Crystal; Symmetry; System; Theory; Remark; Energy of substitution [eV]
tetragonal Cu2ZnSnS4 (copper zinc tin sulphide); P-42c; aluminum-for-tin substitution, 1 of 4 replaced; PET-MAD-S 1.6+D3(BJ) (machine-learned potential); -; -2.00
monoclinic La2Pt3Zn2 intermetallic; P21/m; lithium-for-zinc substitution, 1 of 8 replaced; PET-OMAD-S (machine-learned potential); -; 0.15
Ni3Sn-type Ni3In; -; sodium-for-indium substitution, 1 of 6 replaced; DFT (PBEsol); -; 2.62
monoclinic PtTeSe4; C2/m; phosphorus-for-selenium substitution (2-fold site), 1 of 24 replaced; rVV10; -; 0.36
monoclinic strontium platinum arsenide SrPt4As6; C2/c; tellurium-for-arsenic substitution (site 1 of 3), 1 of 24 replaced; HSE06 hybrid DFT; doubtful: it includes the strain energy of another functional's geometry; 0.86
Li3ClI2; Imm2; Te substituting for I, 1 in 10; r2SCAN meta-GGA; -; 2.41
monoclinic titanium tantalum germanide Ti3Ta3Ge4; C2; arsenic-for-germanium substitution (site 2 of 3), 1 of 12 replaced; HSE06 hybrid DFT; -; -0.27
CrB-type yttrium monosilicide; -; germanium-for-silicon substitution, 1 of 16 replaced; HSE06 hybrid DFT; doubtful: it includes the strain energy of another functional's geometry; -0.09
trigonal calcium gold aluminum germanide Ca3AuAl3Ge2; P31m; zinc-for-aluminum substitution, 1 of 9 replaced; DFT (PBEsol); -; 0.09
chalcopyrite copper gallium ditelluride; -; germanium-for-tellurium substitution, 1 of 16 replaced; PET-OMAD-S+D3(BJ) (machine-learned potential); -; 1.33
tetragonal BaTiPt intermetallic; P4/nmm; silver-for-platinum substitution, 1 of 8 replaced; DFT (PBEsol); -; 2.27
monoclinic hafnium zirconium tantalum silicide HfZrTaSi6; P2; lead-for-tantalum substitution, 1 of 4 replaced; MACE-MPA-0 (machine-learned potential); -; 4.12
monoclinic ordered Ga0.6Al0.4P0.8Sb0.2; Cm; tin-for-aluminum substitution (next to 4 P), 1 of 6 replaced; DFT (PBEsol); -; 1.88
monoclinic cesium strontium nitride CsSrN9; C2/c; carbon-for-nitrogen substitution (site 2 of 5), 1 of 36 replaced; DFT (PBEsol); -; 2.96
monoclinic yttrium bismuth oxide YBiO3; C2/c; arsenic-for-bismuth substitution, 1 of 8 replaced; HSE06 hybrid DFT; -; -0.45
rhombohedral gold tin antimonide AuSnSb; R3; platinum-for-gold substitution (site 1 of 3), 1 of 12 replaced; r2SCAN meta-GGA; -; -0.89
Ba2UMnO6; Fm-3m; W substituting for U, 1 in 4; SOGGA; -; 3.12
W4Mo5; I4/mmm; Cr substituting for W, 1 in 12; HSE06 hybrid DFT; -; 1.41
beta-BeH2O2; -; boron-for-beryllium substitution, 1 of 8 replaced; r2SCAN meta-GGA; -; 4.55
Ti4AgIn3; Fmmm; Cd substituting for In (next to 4 Ag and 8 Ti), 1 in 12; DFT (PBEsol); -; 0.52
fischesserite (Ag3AuSe2); -; phosphorus-for-selenium substitution, 1 of 8 replaced; DFT (PBEsol); -; 0.70
orthorhombic strontium ruthenium cobalt germanide Sr2RuCo3Ge4; C222; lead-for-germanium substitution (next to 4 Co), 1 of 12 replaced; SOGGA11; doubtful: it includes the strain energy of another functional's geometry; 1.20
Mo3VSeTe7; P3m1; Bi substituting for Te (site 6 of 7), 1 in 21; DFT-LDA; doubtful: it includes the strain energy of another functional's geometry; 1.23
tetragonal W4Ag intermetallic; I4/m; copper-for-silver substitution, 1 of 5 replaced; DFT (PBEsol); -; -0.63